| compound | space group | case | functional | result | measured |
|---|---|---|---|---|---|
| Nb3B2 | P4/mbm | - | anisotropic Eliashberg theory in r2SCAN | superconducting temperature by anisotropic Eliashberg theory in r2SCAN, with any correction for spin-orbit coupling 0.0 K | - |
| YPt8As2 | C2/m | - | DFT (r2SCAN) | theoretical band gap 0.00 eV | - |
| Gd2ReC2 | Pnma | (011) surface | r2SCAN+rVV10 | surface energy 1.86 J/m² | - |
| double perovskite Ba2MnMoO6 | Fm-3m | - | Boltzmann equation in the hybrid HSE06 | share of the lattice thermal conductivity that is tunnelling between modes at 300 K by the Boltzmann equation in HSE06 12.08 %; mean width of the phonons, as a share of their frequency, at 300 K by the Boltzmann equation in HSE06 3.18 % | - |
| Na3TeF | Pm-3m | - | hybrid DFT (HSE06) | theoretical band gap 3.14 eV | - |
| Co9Ge4B2 | I-42m | (110) surface | DFT (r2SCAN) | surface energy 1.58 J/m² | - |
| Cu2MgSnTe4 | I-42m | - | perturbation theory (r2SCAN) | electronic permittivity, as AMSET was given it 11.8 | - |
| LaCrOSe2 | Pnma | - | DFT (r2SCAN) | theoretical band gap 0.92 eV | - |
| Sr3As4 | Fdd2 | - | DD-RSH-CAM with spin-orbit coupling | theoretical excess of the least direct gap over the band gap by DD-RSH-CAM 0.25 eV | - |
| Zn2Si2SbAs3 | C2 | - | r2SCAN+rVV10 | lattice thermal conductivity in its best direction at 300 K by the Boltzmann equation in r2SCAN 18.23 W/(m K) | - |
| SrTa4O10 | P1 | - | Boltzmann equation in r2SCAN | share of the lattice thermal conductivity that is tunnelling between modes in r2SCAN at 300 K 7.21 %; ratio of the best direction's lattice thermal conductivity to the worst's at 300 K by the Boltzmann equation in r2SCAN 1.49; lattice thermal conductivity in its worst direction at 300 K by the Boltzmann equation in r2SCAN 4.01 W/(m K); mean width of the phonons, as a share of their frequency, in r2SCAN at 300 K 1.8 %; mean lattice thermal conductivity at 300 K by the Boltzmann equation in r2SCAN 5.04 W/(m K) | - |
| Pu2Ga3Al | P6_3/mmc | - | DFT (r2SCAN) | shear modulus 52 GPa; Young's modulus 129 GPa | - |
| ZnO | F-43m | - | phonons at Γ and the response to a field (r2SCAN) | static permittivity, as AMSET was given it 9.3; polar phonon's effective energy 69 meV | - |
| zincblende InP | F-43m | - | Boltzmann equation in r2SCAN+rVV10 | share of the lattice thermal conductivity that is tunnelling between modes at 300 K by the Boltzmann equation in r2SCAN 0.40 %; ratio of the best direction's lattice thermal conductivity to the worst's at 300 K by the Boltzmann equation in r2SCAN 1.00; lattice thermal conductivity in its worst direction at 300 K by the Boltzmann equation in r2SCAN 71.14 W/(m K); mean width of the phonons, as a share of their frequency, at 300 K by the Boltzmann equation in r2SCAN 0.28 %; mean lattice thermal conductivity at 300 K by the Boltzmann equation in r2SCAN 71.14 W/(m K) | thermal conductivity = 70 W/(m K) (zincblende, 298 K) |
| spinel CdIn2O4 | - | - | DFT (r2SCAN) | density 6.93 g/cm³; energy above competing phases -17 meV/atom; cohesive energy 4.14 eV/atom | density = 6.92 g/cm³ (spinel, powder) |
| Ti2InN MAX phase | - | - | r2SCAN with the coupling to phonons | Sommerfeld coefficient γ in r2SCAN, with any correction for spin-orbit coupling 7.32 mJ/(mol K²) | - |